First-principles data

a-Ga-Zn-O (cation ratio Ga:Zn = 5:1), O atom (bonded to 3 Ga; 2.74 Å from the defect) at interstitial H (charge -1; as H on metal; nearest metals Ga at 1.7 Å, Ga at 1.9 Å, Ga at 2.7 Å, Ga at 3.3 Å and Ga at 3.4 Å) by LAK on r2SCAN geometries (remark: such values missed their lab check; a learned potential made the glass; usually not the lowest form at this charge) -> ¹⁷O quadrupolar coupling constant C_Q 5.81 MHz